First-principles data

At the r²SCAN+rVV10 level, monoclinic TiMoReSe6 in Cm, monoclinic (-3.6% equibiaxial strain in (010), other strain components zero) shows a nearest-neighbor distance averaged over all atoms of 2.499 Å, a distance from rhenium to the closest atom in its first coordination shell of 2.499 Å and a maximum first-shell Re–neighbour separation r_max of 2.499 Å.

According to PBEsol, tetragonal ZrIr6Al in P4/mmm, tetragonal (-2% uniaxial strain parallel to [001]) has a mean atomic volume of 14.5 Å^3/atom.

According to SCAN+rVV10, tetragonal ScMnAsO in P4/nmm, tetragonal (parallel spins) (remark: doubtful) has a net magnetic moment μ of 0.49 μB/atom.

At the r²SCAN+rVV10 level, tetragonal FeIr4In3 in P4/mmm, tetragonal shows a net magnetic moment μ of 0.55 μB/atom.

At the HSE06 level, MgTaBi in P4/nmm (on the lattice of MgHfBi) shows a density of states within about 0.2 eV of the Fermi energy of 0.476 states/eV per atom.

According to PBEsol, NaNi2In2 in C2/m (on the lattice of SrNi2In2) has a nearest-neighbor distance averaged over all atoms of 2.603 Å and an average distance from the Na site to its 6 nearest neighbors of 3.109 Å.

At the r2SCAN level, tetragonal Mn3AuN in P-4m2, tetragonal shows a mean atomic volume of 13.2 Å^3/atom.

According to PBEsol, triclinic AlCo2Cu4 in P1, triclinic has a mean atomic volume of 11.3 Å^3/atom.

According to r2SCAN, tetragonal Au2Mn in I4/mmm, tetragonal has a net magnetic moment μ of 1.40 μB/atom. Experimentally, it has a saturation moment per atom of 1.16 μB (tetragonal, in a saturating field, field-induced ferromagnetic state, extrapolated to infinite field and 0 K, magnetization).

According to HISS, tetragonal TaPd2Au in I4/mmm, tetragonal has a lowest zone-center optical phonon frequency (negative if imaginary) of 113.7 cm⁻¹.

According to GFN1-xTB (tight binding), hexagonal ScTi3N4 in P6_3/mmc, hexagonal has a bulk modulus B_0 of 164 GPa.

At the optPBE-vdW level, hexagonal ScMnGe in P-62m, hexagonal shows a formation energy of -0.56 eV/atom.

According to PBEsol, monoclinic ordered RuNi3Si1.5Ge0.5 in Pm, monoclinic ((100) in-plane biaxial strain of +0.5%) has a mean atomic volume of 11.6 Å^3/atom.

At the r2SCAN level, rhombohedral ordered CdS0.5Se0.25Te0.25 in R3m, rhombohedral shows a mean atomic volume of 22.9 Å^3/atom.

At the PBEsol+DMFT level, Co7Pd in P-6m2 (+1% biaxial strain in the (10-10) plane) shows a calculated band gap E_g of 0.00 eV.

At the DD-PBE0 level, calcium carbide-III in C2/m, monoclinic shows a calculated smallest direct gap of 4.918 eV.

According to PET-OMat-S (machine-learned potential), hexagonal TiNiGe in P-62m, hexagonal (under an applied pressure of 5 GPa) has a mean atomic volume of 13.6 Å^3/atom.

At the PBEsol level, rhombohedral VMo5ZrN7 in R3m, rhombohedral shows a density of states within about 0.4 eV of the Fermi energy of 0.622 states/eV per atom, a spin polarisation near the Fermi level of 1.43 % and a largest single-site spin moment (m_max) of 0.235 μ_B.

According to r2SCAN, orthorhombic Zr3Co3Zn2Hg in Amm2, orthorhombic ((001) in-plane biaxial strain of -4.5%) has a calculated band gap E_g of 0.00 eV.

At the r2SCAN level, gamma-TeO2 in P212121 (+2% uniaxial strain along [001], other dimensions held) shows a CBM effective mass of 0.68 m0.

According to AM05, monoclinic Mn16PbGe in C2/m, monoclinic has a formation energy of 0.07 eV/atom.

According to GLLB-SC, cubic NaSrHgBi in F-43m, cubic has a CBM effective mass of 0.19 m0.

At the r2SCAN level, In2Ga3AlAs6 in P2 shows an a of 5.806 Å, a lattice parameter b of 5.832 Å, a cell parameter along the c axis of 9.160 Å, a density ρ of 5.166 g cm⁻³ and a nearest-neighbor distance averaged over all atoms of 2.489 Å.

According to r2SCAN, monoclinic Au6Sn5 in C2/c, monoclinic ((001) in-plane biaxial strain of +0.75%) has a mean atomic volume of 22.6 Å^3/atom.